Simulation summary

Q: What does PET-OMAD-S (machine-learned potential) give for ZrVCu2Ge4 [P4mm]?
A: The stiffness matrix element C44 is 85.56 GPa, the polycrystalline Poisson's ratio ν (Hill average) is 0.269, the longitudinal wave velocity of the polycrystalline aggregate is 5.321 km s⁻¹, the transverse elastic wave velocity in the polycrystal is 2.989 km s⁻¹ and the elastic-constant Debye temperature T_D is 402.5 K.

In experiments on CaMoO4 (I41/a), the C44 is 36.9 GPa (tetragonal 4/m, single crystal), the Poisson's ratio is 0.29, the longitudinal speed of sound is 5.634 km/s (293 K, Hill average from single-crystal elastic constants), the transverse speed of sound is 3.066 km/s (tetragonal, single crystal, 298 K, Hill average of single-crystal constants, adiabatic, ultrasonic pulse) and the Debye temperature is 432.8 K (298 K, from elastic constants, Hill average from single-crystal elastic constants, ultrasonic pulse).
Q: What does PET-OMAD-S (machine-learned potential) give for scheelite-type calcium molybdate?
A: The stiffness matrix element C44 is 32.87 GPa, the polycrystalline Poisson's ratio ν (Hill average) is 0.310, the longitudinal wave velocity of the polycrystalline aggregate is 5.432 km s⁻¹, the transverse elastic wave velocity in the polycrystal is 2.848 km s⁻¹ and the elastic-constant Debye temperature T_D is 405.9 K.

Task: estimate the HSE06 hybrid DFT result for K2AuCl4 [P4/mmm].
Answer: stiffness matrix element C44 5.26 GPa, maximum phonon frequency at Γ (simulation cell) 275.3 1/cm, polycrystalline Poisson's ratio ν (Hill average) 0.271, longitudinal wave velocity of the polycrystalline aggregate 2.559 km s⁻¹, transverse elastic wave velocity in the polycrystal 1.433 km s⁻¹ and elastic-constant Debye temperature T_D 151.5 K

Task: estimate the DFT (PBEsol) result for Pb4SbSe2Br [I4/mmm].
Answer: stiffness matrix element C44 9.78 GPa, maximum phonon frequency at Γ (simulation cell) 134.9 1/cm, polycrystalline Poisson's ratio ν (Hill average) 0.306, longitudinal wave velocity of the polycrystalline aggregate 2.969 km s⁻¹, transverse elastic wave velocity in the polycrystal 1.570 km s⁻¹ and elastic-constant Debye temperature T_D 167.6 K

Q: What does DFT (PBEsol) give for sodium arsenide (Na3As) [P63/mmc]?
A: The stiffness matrix element C44 is 10.76 GPa, the polycrystalline Poisson's ratio ν (Hill average) is 0.246, the longitudinal wave velocity of the polycrystalline aggregate is 4.271 km s⁻¹, the transverse elastic wave velocity in the polycrystal is 2.478 km s⁻¹ and the elastic-constant Debye temperature T_D is 281.7 K.

Q: What does PET-OMAD-S (machine-learned potential) give for CdVPd2 [P4/mmm]?
A: The stiffness matrix element C44 is 78.45 GPa, the polycrystalline Poisson's ratio ν (Hill average) is 0.334, the longitudinal wave velocity of the polycrystalline aggregate is 4.857 km s⁻¹, the transverse elastic wave velocity in the polycrystal is 2.426 km s⁻¹ and the elastic-constant Debye temperature T_D is 327.9 K.

Q: What does MACE-MPA-0 (machine-learned potential) give for RbLaTl2Br6 [R3]?
A: The stiffness matrix element C44 is 3.75 GPa, the polycrystalline Poisson's ratio ν (Hill average) is 0.376, the longitudinal wave velocity of the polycrystalline aggregate is 1.825 km s⁻¹, the transverse elastic wave velocity in the polycrystal is 0.813 km s⁻¹ and the elastic-constant Debye temperature T_D is 76.95 K.

Task: estimate the PET-OMAD-S (machine-learned potential) result for VB3 [R-3m].
Answer: stiffness matrix element C44 209.1 GPa, polycrystalline Poisson's ratio ν (Hill average) 0.173, longitudinal wave velocity of the polycrystalline aggregate 10.80 km s⁻¹, transverse elastic wave velocity in the polycrystal 6.794 km s⁻¹ and elastic-constant Debye temperature T_D 1100 K